{"formula": "Ga5PAs4", "sg": "I-4m2", "case": "(100) surface, 4.0 Å film", "xc": "r2SCAN+D3(BJ)", "electron affinity [eV]": 3.57}
{"formula": "Cs₂TaF₂Br₄(1 1 0) slab", "sg": "C2/m", "case": "6.1-Å-thick slab", "xc": "DFT-PBEsol", "density of states within about 0.2 eV of the Fermi level [states/eV per atom]": 0.549}
{"formula": "Mo₃Ge₂Si₄(1 0 1) slab", "sg": "I4/mmm", "case": "9.6-Å-thick slab", "xc": "BEEF-vdW", "remark": "doubtful: it includes the strain energy of another functional's geometry", "surface energy [J/m2]": 2.35}
{"formula": "Ca5Au2", "sg": "C2/c", "case": "(001) surface, 11.4 Å film", "xc": "TASK", "density of states within about 0.2 eV of the Fermi level [states/eV per atom]": 0.685}
{"formula": "NiCu₅(1 0 0) slab", "sg": "C2/m", "case": "3.8-Å-thick slab", "xc": "DFT (LDA)", "work function [eV]": 4.62}
{"formula": "Ir₂Si(0 0 1) slab", "sg": "Pnma", "case": "11.5-Å-thick slab", "xc": "N12", "work function [eV]": 4.79}
{"formula": "bcc Fe", "sg": "Im-3m", "case": "Sc substituting for Fe, 1 in 32", "xc": "DFT (LDA)", "density of states within about 0.4 eV of the Fermi level [states/eV per atom]": 1.051, "spin polarisation near the Fermi level [%]": 21.22, "net spin moment of the cell [μB]": 67.15, "largest spin moment on one atom [μB]": 2.210}
{"formula": "InGa₄AlSb₆", "sg": "Cm", "xc": "hybrid DFT (HSE06)", "calculated widest gap near the Fermi level [eV]": 0.857, "calculated gap between filled and empty levels [eV]": 0.857}
{"formula": "CoPtNi2Al4", "sg": "I4/mmm", "case": "Sn substituting for Al, 1 in 16", "xc": "optB88-vdW", "density of states within about 0.4 eV of the Fermi level [states/eV per atom]": 0.516, "spin polarisation near the Fermi level [%]": -11.15, "net spin moment of the cell [μB]": 2.591, "largest spin moment on one atom [μB]": 0.551}
{"formula": "Sn3Se4", "sg": "C2/m", "case": "(001) surface, 6.2 Å film", "xc": "HISS", "electron affinity [eV]": 3.78}
{"formula": "Ba2Pt3ZnSi4", "sg": "C222", "case": "Sr substituting for Ba, 1 in 6", "xc": "BEEF-vdW", "density of states within about 0.4 eV of the Fermi level [states/eV per atom]": 0.456}
{"formula": "Y2Al3Si2", "sg": "C2/m", "case": "(001) surface, 19.3 Å film", "xc": "DFT (r2SCAN)", "mean distance to the nearest neighbour [Å]": 2.662, "distance between the film's outermost nuclei [Å]": 17.78, "shortest distance between two atoms [Å]": 2.371}